{"formula": "dangling orbital on indium coordinated by two P and one O in the vicinity of the interface that Al₂O₃ forms with the In-terminated (001) surface of InP", "case": "0.4 Å into the InP from interface 2, the lower cation-terminated (001) face of InP against Al2O3, total charge 0, reaction: In• + HCl → In-Cl + H", "xc": "HISS", "remark": "one path at one site in one model; the dangling bond's spin starts on another atom; the released atom ends up bonded, not free; may include a change elsewhere in the stack; not checked against measurements", "IS energy referenced to the separated reactants, neutral dangling bond and gas-phase HCl [eV]": 0.47, "transition-state energy, ETS, with the bare neutral dangling bond and HCl in the gas phase as the energy zero [eV]": 0.73, "ΔEFS vs. DB⁰ + HCl(g) [eV]": -1.00}
{"formula": "Si3≡Si• dangling bond near the HfSiO₄/Si(001) interface", "case": "0.6 Å into the Si from interface 1, the upper (001) face of Si against HfSiO4, total charge 0, reaction: among the atoms of Si• + HCl, a step that breaks Cl-H and forms Si-H", "xc": "r²SCAN", "remark": "one path at one site in one model; not checked against measurements", "IS energy referenced to the separated reactants, neutral dangling bond and gas-phase HCl [eV]": 0.44}
{"formula": "Si dangling bond back-bonded to three C atoms near the Al₂O₃/4H-SiC(0001) interface", "case": "0.8 Å into the 4H-SiC from interface 1, the Si face, (0001), of 4H-SiC against Al2O3, total charge 0, reaction: Si• + HCl → Si-Cl + H", "xc": "RPBE", "remark": "one path at one site in one model; the start was held apart, and is no minimum; not checked against measurements", "IS energy referenced to the separated reactants, neutral dangling bond and gas-phase HCl [eV]": 1.94}
{"formula": "Ge dangling-bond defect of the Ge_2O≡Ge type near the interface of SiO₂ on Ge(001)", "case": "0.6 Å into the Ge from interface 1, total charge 0, reaction: Ge• + HCl → Ge-Cl + H", "xc": "r²SCAN", "remark": "one path at one site in one model; the released atom ends up bonded, not free; an end point may not be fully relaxed; may include a change elsewhere in the stack; the path dips below its start; not checked against measurements", "IS energy referenced to the separated reactants, neutral dangling bond and gas-phase HCl [eV]": 0.45}
{"formula": "a Ge dangling bond (backed by three Ge) near the interface of GeO2 on Ge(001)", "case": "1.5 Å into the Ge from interface 2, total charge 0, reaction: Ge• + HCl → Ge-Cl + H", "xc": "r²SCAN+rVV10", "remark": "one path at one site in one model; the released atom ends up bonded, not free; an end point may not be fully relaxed; the path dips below its start; the reactants have a lower arrangement; not checked against measurements", "IS energy referenced to the separated reactants, neutral dangling bond and gas-phase HCl [eV]": 0.78}